| Compound | Space group | System | experimental value | Theory | Result |
|---|---|---|---|---|---|
| Mn2PBr | Cm | at the lattice parameters of Mn2PCl | - | DFT (PBE) | density of states within about 0.4 eV of the Fermi level 0.455 states/eV per atom; largest spin moment on one atom 3.504 μB |
| Na2Nb2O3S3 | R3 | - | - | SevenNet-l3i5 (machine-learned potential) | lowest optical phonon at the zone centre (negative if imaginary) -44.29 cm⁻¹ |
| rock-salt GeS | - | - | GeS (alpha-SnS type, Pnma): bulk modulus = 40.7 GPa | r2SCAN meta-GGA | bulk modulus 69 GPa |
| ordered AlP0.25Sb0.75 | Cmmm | - | - | rSCAN | density of states within about 0.2 eV of the Fermi level 0.460 states/eV per atom |
| MnP-type IrSi | Pnma | at 10 GPa | - | r2SCAN meta-GGA | longest distance from Si to its first shell of neighbours 2.653 Å; change in volume -4.032 % |
| Mg5Ge3H | I4/mcm | - | - | PET-OMAD-S (machine-learned potential) | volume 17.4 Å³/atom |
| GaAlNP | P3m1 | - | - | DFT-LDA | volume 14.8 Å³/atom |
| TaWMoP3 | Amm2 | +2.4% strain along [100], no Poisson relaxation | - | r2SCAN+rVV10+SOC | density of states within about 0.2 eV of the Fermi level 0.421 states/eV per atom |